{"formula": "MnRhCoGa(110) slab", "sg": "F-43m, no. 216", "case": "6.2-Å-thick slab", "xc": "DFT (PBEsol)", "average distance from each atom to its closest neighbor [Å]": 2.450, "film thickness t from the outermost nuclear positions [Å]": 4.346, "shortest interatomic distance d_min [Å]": 2.355}
{"formula": "Mn2Ge(001) slab", "sg": "I4/mmm, no. 139", "case": "12.3-Å-thick slab", "xc": "PBEsol+DMFT", "highest long-lived on-site d-electron moment in the paramagnetic (PM) phase [μB]": 3.641, "largest instantaneous d-shell magnetic moment [μB]": 3.765}
{"formula": "Cs2TaBr2I4", "sg": "C2/m, no. 12", "xc": "r2SCAN meta-GGA", "mean density of states in a window of roughly ±0.4 eV centred on E_F [states/eV per atom]": 0.720}
{"formula": "CaAl2O4", "sg": "P2_1/m, no. 11", "case": "Pt(Al) (site 2 of 2), Pt doping level: 6.25%", "xc": "HSE06 hybrid DFT", "remark": "doubtful", "calculated widest band gap in the vicinity of the Fermi level [eV]": 2.739}
{"formula": "Ti2Ni3Si4(110) slab", "sg": "Cmce, no. 64", "case": "4.7-Å-thick slab", "xc": "r2SCAN+rVV10", "surface formation energy [J/m²]": 2.22}
{"formula": "UCuBi2(100) slab", "sg": "P4/nmm, no. 129", "case": "9.0-Å-thick slab", "xc": "HISS", "remark": "not the ground state", "mean density of states in a window of roughly ±0.2 eV centred on E_F [states/eV per atom]": 0.294, "spin polarization around the Fermi energy [%]": 10.19, "maximum site-projected spin moment [μB]": 2.698}
{"formula": "La4Rh", "sg": "I41/amd", "xc": "rev-vdW-DF2", "mean density of states in a window of roughly ±0.4 eV centred on E_F [states/eV per atom]": 1.308}
{"formula": "Mg3Ga2Al", "sg": "Ibam", "case": "(010) surface, 14.2 Å film", "xc": "DFT-LDA", "remark": "doubtful: it includes the strain energy of another functional's geometry", "surface formation energy [J/m²]": 0.83}
{"formula": "Co3PtCu3(11-20) slab", "sg": "R3m, no. 160", "case": "3.8-Å-thick slab", "xc": "DFT (PBEsol)", "mean density of states in a window of roughly ±0.2 eV centred on E_F [states/eV per atom]": 1.072, "spin polarization around the Fermi energy [%]": -62.86, "maximum site-projected spin moment [μB]": 1.972}
{"formula": "PbN3Br", "sg": "Pnma", "xc": "WC", "conduction-band effective mass [m_0]": 0.64}
{"formula": "K2Ca2SbBi", "sg": "P4mm", "case": "neutral K vacancy (next to 1 Sb), 24-atom cell", "xc": "B1WC", "calculated highest occupied to lowest unoccupied eigenvalue gap [eV]": 0.000}
{"formula": "IrCuAl2", "sg": "Fm-3m, no. 225", "case": "Pb(Al), 1 out of 16", "xc": "r2SCAN meta-GGA", "mean density of states in a window of roughly ±0.4 eV centred on E_F [states/eV per atom]": 0.361}
{"formula": "ZrNiSi2", "sg": "Cmcm", "xc": "MACE-MPA-0 (machine-learned potential)", "volume [Å^3/atom]": 14.7}
{"formula": "MoSn3S4Te4", "sg": "Cm, no. 8", "case": "Se(Te) (4-fold site), 1 out of 8", "xc": "rMS-RPBEl", "remark": "doubtful: the cells may differ in a second way, such as a distortion that only some of them made, so their differences needn't come from the stated change", "mean density of states in a window of roughly ±0.4 eV centred on E_F [states/eV per atom]": 0.392}
{"formula": "LaRhNiSi2", "sg": "I-4m2", "xc": "DFT (PBEsol)", "calculated band gap [eV]": 0.00}
{"formula": "Ta4Mn", "sg": "I4/m", "case": "(110) surface, 5.1 Å film", "xc": "PBEsol+DMFT", "calculated band gap [eV]": 0.00}